Computed values

With RPBE//r²SCAN+rVV10, we obtain for the etch step (*O)2SiF2 + HCl(g) + NH3(g) → (*O)SiClF2 + *OH + NH3(g) (HCl breaking the Si-O back bond, with NH3 as the proton's relay) on hydroxylated α-quartz SiO2(0001) (9.7 geminal silanols/nm²) (periodic slab with a lateral area of 1.44 nm²) (remark: r2SCAN+rVV10 missed its lab check on barriers; a higher saddle may lie on the way; a proton is already shared or passed in the adsorbed state; the saddle covers only a later part of the step) an E(TS) − E(adsorbed reactants) of 2.16 eV.
Calculations on a surface Hf atom (bonded to 6 O, and to O of the adsorbate; 1.8 Å below the adsorbate-free surface's top heavy atom) beside the adsorbed product of the step O-Ta(NtBu)(NEt2)2* + H2O → O-Ta(NtBu)(NEt2)(OH)* + HNEt2 (earlier: Ta(NtBu)(NEt2)3 binds at O-H and loses NEt2 as HNEt2) on hydroxylated monoclinic HfO2(-111) surface (2.3 terminal OH/nm², 2.3 bridging OH/nm²) (0.76 nm⁻² coverage) with HSE06 ΔSCF on r²SCAN+rVV10 geometries (remark: its lab check passed, but had no case like this; its calibration, in a metal, may not carry over; the product may have lower forms; less sure for a transition metal in a compound) yield a Hf 4f7/2 binding energy (referenced to the vacuum level of the adsorbate-free surface, calibrated to one measured line) of 21.42 eV.